orthorhombic MgSiN2 in Pna21, interstitial Si
functional: r2SCAN with HSE06 band edges
zero phonon line (hole capture at charge +1): 3.25 eV
relaxation energy (hole capture at charge +1): 1.64 eV
emission peak if radiative (hole capture at charge +1): 1.61 eV
emission width at 300 K (hole capture at charge +1): 0.77 eV

BaGeTeO6 in P312, Ge on Te's site, in the growth that favours it most
functional: r2SCAN with HSE06 band edges
formation energy with Fermi level in mid gap: 3.07 eV

barium chromium niobium sulfide (Ba₂CrNbS₆) in C2/m, monoclinic, interstitial Ba diffusion, ion charge: 2, path: the easiest
functional: HSE06 on a learned potential's paths
migration barrier: 1.11 eV

MnAlSi in I4mm, Mn vacancy
functional: r2SCAN with HSE06 band edges
remark: further charges may be stable
unpaired electrons (charge 0): 1
unpaired electrons (charge -1): 0.00

tetragonal ZrO₂, point defect Mgᵢ
functional: HSE06
remark: further charges may be stable
zero phonon line (hole capture at charge +1): 5.22 eV
relaxation energy (hole capture at charge +1): 0.98 eV
mean phonon energy (hole capture at charge +1): 69 meV
lower bound on the Huang Rhys factor (hole capture at charge +1): 14.3
classical barrier to nonradiative capture (hole capture at charge +1): 4.58 eV
emission peak if radiative (hole capture at charge +1): 4.24 eV

m-HfO₂, Nb_Hf-Sc_Hf complex
functional: HSE06
binding energy (positive if they attract) (Fermi level at mid-gap): 0.30 eV
binding energy (positive if they attract) (Fermi level at the conduction band's bottom): -0.17 eV
binding energy (positive if they attract) (between neutral defects): 3.49 eV

C₁₂H₁₆CaK₂N₁₂O₁₆ in C2/m, monoclinic, point defect Ba_K
functional: r2SCAN+rVV10 with HSE06 band edges
remark: further charges may be stable
emission width at 300 K (hole capture at charge 0): 1.13 eV

2H-MoS2 in P63/mmc, vacancy of Mo next to a vacancy of Mo
functional: HSE06
remark: v_Mo–v_Mo(-1) can rearrange into a lower defect; v_Mo–v_Mo can rearrange into a lower defect; the host may rearrange around v_Mo–v_Mo(-1)
binding energy (positive if they attract) (v_Mo(-1) + v_Mo(0) → v_Mo–v_Mo(-1)): 2.72 eV